With optB88-vdW//rev-vdW-DF2, we obtain for the reaction Mo(CH2CHCH2)* → Mo* + CH2CHCH2* on Mo(321) (remark: this method puts whole depositions too far uphill) a surface reaction energy ΔE, each adsorbate in its own cell of -0.06 eV.

Calculations on the dissociation of adsorbed CH2CH2OH into adsorbed CH2CHOH and H on Ru(0001) with optB88-vdW//rev-vdW-DF2 (remark: not checked against measurements) yield a surface reaction energy ΔE, each adsorbate in its own cell of -0.28 eV.